Calculations on monoclinic BaGaSnSb3 [P2_1/m] with r²SCAN yield a formation energy of -0.4 eV per atom.

Calculations on Nb8Ni3Pt [I4mm] with GGA-PBEsol yield a formation energy of -0.2 eV per atom.